At the LAK level, C substituting for O in a stack of amorphous HfO2 sandwiched between TaN(001) electrodes, with 4.8 nm⁻² of excess O (interface #1, 2.0 Å from the electrode's outermost atomic layer, first shell of 2 Hf and 1 Ta, 8.0×10¹³/cm²) (remark: one site in one model) shows a number of electrons donated to the metal gate by the defect, Bader partitioning of -0.61 and a Bader effective charge of the C atom (negative = electrons gained) of -1.81 e.
According to DFT (LDA), wurtzite Al0.67Sc0.33N with oxygen substituted on 6.25% of anion sites and a compensating cation-vacancy concentration of 2.08% of cation sites (zero external stress, single Al31Sc16N45O3 SQS cell, concerted ferroelectric switching via layered hexagonal geometry) has a P_s = ΔP/2 along the c axis of 105.0 μC cm⁻².
According to LAK on r²SCAN geometries, an In atom (neighbours O at 2.13, 2.15, 2.16, 2.18, 2.19 and 2.50 Å; nearest metal Zn at 2.98 Å; 4.76 Å from the defect) at an O vacancy (charge +1; the missing O was bonded to 1 In and 2 Zn; nearest metals Zn at 1.7 Å, In at 1.9 Å, Zn at 2.3 Å, In at 3.3 Å and Zn at 3.3 Å) in a-InGaZnO4 (cooling rate 270 K/ps) (remark: a learned potential made the glass; it may ionize in a larger cell; this form is never the stable one in HSE06) has an atomic s spin population ρ_s in the PAW sphere of 0.004 electrons, a p-projected spin density integrated over the atomic PAW sphere of 0.002 electrons and a d-projected spin population within the atomic PAW sphere of 0.001 electrons.
At the HSE06 (relaxed in HSE06) level, F on O's site in amorphous In-Ga-Zn oxide (In:Ga:Zn = 3:1:2) (at an O site originally bonded to Ga at 1.85 Å, Zn at 2.02 Å, Zn at 2.05 Å, In at 2.11 Å) (remark: a learned potential made the glass; not checked against measurements; one site in one model) shows a reaction energy for filling the oxygen vacancy with ½F2 (charge state 0 → +1, Fermi level at the CBM, negative if favorable) of -3.89 eV and a reaction energy for filling the oxygen vacancy with ½F2 (charge state +2 → +1, Fermi level at the CBM, negative if favorable) of -3.42 eV.
At the rev-vdW-DF2 level, atomic P on the ferromagnetic Co(0001) surface (phosphorus in the energetically favored site, area density 2.1 nm⁻²) shows a P z-coordinate relative to the top atoms of the clean slab (positive towards vacuum) of 1.59 Å, a r(P–nearest Co) of 2.17 Å, an AIM atomic charge q_P of -0.14 e and a change in the slab's magnetic moment of -1.4 μB.
According to PBE0-D3(BJ)//ωB97X-D3(BJ), the gas-phase dissociative electron attachment e⁻ + LaMeCl2 → LaCl2⁻ + CH3 (remark: not checked against measurements) has a thermodynamic threshold (T = 0 K) of 1.58 eV.
According to transition-state theory on r²SCAN+rVV10, the reaction O-H* + Ru(tmm)(CO)3 → O-Ru(CO)3(tmm·H)* (Ru(tmm)(CO)3 = tricarbonyl(trimethylenemethane)ruthenium) at a full inhibitor layer of (dimethylamino)trimethylsilane (bound by SiMe3(NMe2) + H* → SiC3H9* + C2H7N; 2.7 per nm²) on amorphous WO3 with an OH density of 4.1 nm⁻², as a model of native W oxide (1.46 nm² surface unit cell, gas-phase pressure of 10 Pa) (remark: not checked against measurements; a higher saddle may lie on the way; one patch of a glass that a learned potential made; the product can fall back, so it assumes a further step that takes 1 s; with estimated vibrations) has a log10 of the net rate per site in s⁻¹ at 150 °C, for this reaction in the absence of competing ones of -40.8, a log10 of the net rate per site in s⁻¹ at 250 °C, for this reaction in the absence of competing ones of -35.7 and a log10 of the net rate per site in s⁻¹ at 350 °C, for this reaction in the absence of competing ones of -32.2.
According to r²SCAN on r²SCAN+rVV10 geometries, a C atom (in C2H5Zn; bonded to 3 H and C) of the adsorbed product of the step ZnEt2 → ZnEt* + Et* on bare Rh(111) (coverage 1.01 per nm²) (remark: the product may have lower forms) has a Q_Bader of C (ground state) of 0.04 e, a QTAIM charge of C in the presence of the core hole, including the hole's charge of -1.08 e and an increase in the adsorbate's Bader electron population with the core hole (an overestimate of the charge transfer) of 0.53.
At the r²SCAN+rVV10 level, the etch step *GaCl + *N + HF(g) + HF(g) → *GaCl-F + *N-H + HF(g) (HF splitting its H-F bond over GaCl and N, with a second HF as the proton's relay) on GaN(0001), with three Cl for every four top Ga atoms (four-coordinate nitrogen site, initial bond distances to gallium 1.93, 1.94, 1.95 and 1.98 Å, 1.05 nm² cell) (remark: other bonds change too; the polar slab has an unscreened field; the saddle covers only a later part of the step) shows a zero-point energy correction to the activation barrier, relative to the adsorbed state of -0.04 eV and a ZPE(TS) − ZPE(separated reactants) of 0.04 eV.
At the harmonic transition-state theory on optB88-vdW//rev-vdW-DF2 level, the reaction MoF6* + Al* → MoF5* + AlF* on the Mo(110) surface (remark: the same calculation in rev-vdW-DF2 missed its lab check on barriers; the barrier may be too low, as DFT didn't follow the whole path) shows a log10 k_b (s⁻¹ per site, unit coverages) at 300 °C of -10.4.
At the ωB97M-V//PBE0-D3(BJ) level, the gas-phase reaction InCl2I → InCl2 + I (remark: not checked against measurements) shows a bond-breaking enthalpy at 298 K of 246.1 kJ/mol, a Gibbs free energy of reaction at 298 K and 1 bar of 207 kJ/mol, a Gibbs free energy of reaction at 500 K and 1 bar of 180 kJ/mol and a Gibbs free energy of reaction at 700 K and 1 bar of 152 kJ/mol.
According to r²SCAN+rVV10, the reaction Si-H + HF → Si-F + H2 of one molecule with one Si-H bond in hydrogenated amorphous silicon carbide (SiC:H) with 42% H (modelled as Si40C44H60) (at one 1.49 Å bond picked for a low transition state, with the attacked Si bonded to H at 1.49, C at 1.85, C at 1.93 and C at 1.97 Å, and the leaving H to 1 Si, in the product) (remark: the glass is a bond-switching model) has an atoms-in-molecules (AIM) charge on the Si undergoing attack of 2.84 e and a net Bader charge on the reacting molecule's F of -0.88 e.